Computed values

Compound & Space group & Theory & Frequency of the strongest IR mode [cm-1] & Intensity of the strongest infrared line [km/mol] & Total intensity of the IR-active modes [km/mol] & Wavenumber of the highest-lying longitudinal polar phonon [cm-1] \\
\hline
BiO$_2$ & Pmc2$_1$ & DFT (r2SCAN) & 246 & 830 & 2461 & 648 \\